## RbCdHg3As3 in Pmm2
PBEsol+D3(BJ) results
remark: doubtful: it includes the strain energy of another functional's geometry
energy of mixing from RbHg4As3 and RbCd4As3 in the P4/mmm structure: 26.57 meV/atom